DFT results

Q: What does HSE06 give for CeSnO4 [P4/mmm] (1 + 1 superlattice) (remark: doubtful)?
A: The hole effective mass (harmonic mean over directions) is 0.847 m_e.

Task: estimate the PBEsol result for Cu2MnSiSe4 [Fmm2].
Answer: hole effective mass (harmonic mean over directions) 0.310 m_e and maximum spin magnetic moment on a single atom 4.147 μB

Task: estimate the TASK result for CsRbPb2F6 [Pm] (remark: doubtful).
Answer: hole effective mass (harmonic mean over directions) 1.480 m_e

Task: estimate the SCAN+rVV10 result for In2Al5As4P3 [R3m].
Answer: hole effective mass (harmonic mean over directions) 0.297 m_e

Q: What does PBEsol give for Cu2Ga2SeTe3 [C2] (remark: doubtful: the gap is so narrow that the bands may be inverted)?
A: The hole effective mass (harmonic mean over directions) is 0.108 m_e.

Task: estimate the TASK result for HfPt2O6 [P-31m] (remark: doubtful).
Answer: hole effective mass (harmonic mean over directions) 2.248 m_e

Task: estimate the TASK result for CuBSSe [Cc].
Answer: hole effective mass (harmonic mean over directions) 0.399 m_e

Q: What does r2SCAN give for CdAt3 [C2]?
A: The hole effective mass (harmonic mean over directions) is 1.221 m_e, the Hill shear modulus is 3.49 GPa, the E_Hill is 8.69 GPa, the Poisson's ratio (Hill) is 0.244 and the speed of sound (longitudinal, polycrystalline) is 1.274 km/s.